Simulation summary

Calculations on Li6MnFe2O6 (C2/m) with r2SCAN+U yield a hull distance of 63 meV per atom and a ρ_calc of 3.74 g cm⁻³.
With r2SCAN, we obtain for Sr2CaPt7B2 (R-3m) an enthalpy of formation of -0.89 eV per atom.
Calculations on NiInTiSe3 (P21/m) with HSE06 yield a computed smallest valence-to-conduction band separation at the same k-point of 0.19 eV.
Calculations on Mn4ZnGaC2 (P-6m2) with r2SCAN yield a V/N of 11.4 Å³/atom.
With HSE06, we obtain for SrLaMnNbO6 (Pc) a computed smallest valence-to-conduction band separation at the same k-point of 3.44 eV.
With r2SCAN, we obtain for EuCo9Si2 (I41/amd) a DOS at EF of 0.88 per eV per atom.
With r2SCAN, we obtain for Yb2C3 (I-43d) an electric field gradient Vzz at C of -4.80 ×10²¹ V/m² and an electric field gradient asymmetry η at the carbon nucleus of 0.22.
Calculations on Pm6CrSi2S14 (P1) with r2SCAN yield a NN Si–S separation of 2.09 Å, a NN Cr–S separation of 2.48 Å and a NN Pm–S separation of 2.79 Å.
Calculations on Y3Ag4Si4 (Immm) with r2SCAN yield a plasma energy of 2.96 eV, an rms Fermi velocity ⟨v_F²⟩^(1/2) of 5.53 ×10⁵ m/s, a figure of merit ρ0λ of 33.8 ×10⁻¹⁶ Ω m², a lowest plasma frequency ωp of 2.09 eV, a Drude plasma energy (maximum over directions) of 3.77 eV and a figure of merit ρλ along the optimal transport axis of 23.6 ×10⁻¹⁶ Ω m².
With r2SCAN, we obtain for SrCa3O4 (Pm-3m) a VB1–VB2 splitting of 0.00 eV.
With r2SCAN+rVV10, we obtain for CsNaRhCl6 (P312) a V/N of 32.0 Å³/atom.
Calculations on KCoHfS3 (P21/m) with r2SCAN yield an enthalpy of formation of -1.44 eV per atom.
Calculations on PCl5 (P4/n) with r2SCAN+rVV10 yield an average Bader volume per P atom of 6.4 Å³ and an average Bader volume per Cl atom of 29.1 Å³.
With r2SCAN+rVV10, we obtain for Ag2TeS3 (Cmc21) a NN Te–S separation of 2.38 Å and a NN Ag–S separation of 2.51 Å.
With r2SCAN+U+rVV10, we obtain for KCuInCl6 (C2) a V/N of 26.8 Å³/atom.
With r2SCAN, we obtain for Mn2Pt3Cu3 (Pmmm) a max. atomic-sphere spin moment ms of 4.03 Bohr magnetons.
With r2SCAN+U, we obtain for Co15O28 (P-1) an enthalpy of formation of -0.89 eV per atom.
With r2SCAN, we obtain for MgGeP (R-3m) (remark: metallic, and in good metals electrons carry most of the heat) a Pugh's ratio B/G of 1.76, a vl of 5.81 km s⁻¹, a transverse sound velocity of 3.30 km s⁻¹, a vm of 3.67 km s⁻¹, a ΘD of 387 K and a minimum lattice thermal conductivity κ_min of 0.87 W m⁻¹ K⁻¹.
Calculations on Ca2AuGa2 (C2/m) with r2SCAN yield an imaginary part of the interband dielectric function at 3 eV of 6.7 and an imaginary part of the interband dielectric function at 5 eV of 5.8.
With r2SCAN, we obtain for Fe2RhGa (F-43m) a plasma energy of 5.37 eV, an rms Fermi velocity ⟨v_F²⟩^(1/2) of 4.20 ×10⁵ m/s, a figure of merit ρ0λ of 9.30 ×10⁻¹⁶ Ω m² and a transport spin polarization Pt of 54 %.
With r2SCAN, we obtain for Pd8Ga (I4/mmm) a DOS at EF of 1.18 per eV per atom.
Calculations on CaAu6Si2 (P4/mmm) with r2SCAN yield a (ρλ)_max (worst transport axis) of 22.9 ×10⁻¹⁶ Ω m².
With r2SCAN+rVV10, we obtain for C5HF4N (Pnma) an average Bader charge of C of 0.77 e, an average Bader charge of H of 0.16 e, an average Bader charge of N of -1.33 e and an average Bader charge of F of -0.68 e.
Calculations on Fr2Ga2Sb2O7 (P-3m1) with HSE06 yield a computed smallest valence-to-conduction band separation at the same k-point of 4.77 eV, a computed Eg^SOC of 4.70 eV and a computed minimum vertical band gap in the presence of SOC of 4.75 eV.